First-principles data

monoclinic ZrHf2Sc3P6 (space group C2/m)
functional: PBEsol
density of states within about 0.4 eV of the Fermi level: 0.345 states/eV per atom
shear modulus (Hill average): 77.86 GPa
Young's modulus (Hill average): 193.7 GPa
highest zone-centre vibration of the computed cell: 358.9 cm⁻¹
energy of mixing from ScHfP2 and ScZrP2 in the R-3m structure: -0.261 meV/atom
Poisson's ratio (Hill average): 0.244

orthorhombic GaZn2Rh6Hf3 (space group Immm), at 5 GPa
functional: r2SCAN
density of states within about 0.4 eV of the Fermi level: 0.422 states/eV per atom

NaCl-type aluminum antimonide
functional: LDA
density of states within about 0.4 eV of the Fermi level: 0.487 states/eV per atom
highest zone-centre vibration of the computed cell: 210.5 cm⁻¹

Ag2FeVS4 (space group Amm2)
functional: rev-vdW-DF2
remark: not the ground state
density of states within about 0.4 eV of the Fermi level: 0.670 states/eV per atom
spin polarisation near the Fermi level: 25.03 %
largest spin moment on one atom: 2.827 μB

tetragonal Sn8CoFe3 (space group P422)
functional: HSE06
remark: doubtful: the cell isn't fully relaxed
density of states within about 0.4 eV of the Fermi level: 0.335 states/eV per atom
spin polarisation near the Fermi level: -5.70 %
largest spin moment on one atom: 3.203 μB

monoclinic Y6C3Se2S (space group C2/m), +1% biaxial strain in the (001) plane
functional: LDA
density of states within about 0.4 eV of the Fermi level: 0.147 states/eV per atom

trigonal GaB2N2Sb (space group P3m1)
functional: r²SCAN+rVV10
density of states within about 0.4 eV of the Fermi level: 0.146 states/eV per atom

monoclinic PtPd3Sr4As4 (space group C2)
functional: optB88-vdW
density of states within about 0.4 eV of the Fermi level: 0.435 states/eV per atom

Y2CoPtC (space group P4/mmm)
functional: GAM
density of states within about 0.4 eV of the Fermi level: 0.545 states/eV per atom

orthorhombic AlAuTi (space group Cmcm)
functional: optB88-vdW
density of states within about 0.4 eV of the Fermi level: 0.876 states/eV per atom

tetragonal Ti3Se2 (space group I4/mmm)
functional: rSCAN
density of states within about 0.4 eV of the Fermi level: 0.533 states/eV per atom

Pt9Al2Ga (space group P-3m1)
functional: PBEsol
density of states within about 0.4 eV of the Fermi level: 0.579 states/eV per atom

rhombohedral MoNb3S8 (space group R3m)
functional: r²SCAN+D3(BJ)
density of states within about 0.4 eV of the Fermi level: 0.591 states/eV per atom

orthorhombic GaAl3V4Zr4 (space group Amm2)
functional: SOGGA11
density of states within about 0.4 eV of the Fermi level: 1.114 states/eV per atom

monoclinic Sn2ReTiS8 (space group C2/m), on the lattice of ZrReSn2S8
functional: HSEsol+SOC
density of states within about 0.4 eV of the Fermi level: 0.277 states/eV per atom

hexagonal Al3RuTa2 (space group P6_3/mmc)
functional: r2SCAN
density of states within about 0.4 eV of the Fermi level: 0.602 states/eV per atom